We ran r²SCAN on a nearest-neighbor $\mathrm{O_{i}}$–$\mathrm{Ti_{Si}}$ pair in 4H-silicon carbide (P6$_{3}$mc) (4H polytype, -2 charge state, Si site with 4 C neighbors at 1.88–1.89 Å) (remark: such values missed their lab check) and found that its initial-state Si 2p binding-energy shift from the perfect crystal (one atom 3.9 Å from the defect's centre) is -0.59 eV and its initial-state C 1s binding-energy shift from the perfect crystal (one atom 4.1 Å from the defect's centre) is -0.91 eV.